ordered HfSe2.5S0.5 (No. 6)
functional: r2SCAN+D3(BJ)
mean bond length between the Hf site and its 8 nearest neighbours: 2.731 Å

TaHfW4 (No. 12)
functional: DFT (r2SCAN)
mean bond length between the Hf site and its 8 nearest neighbours: 2.865 Å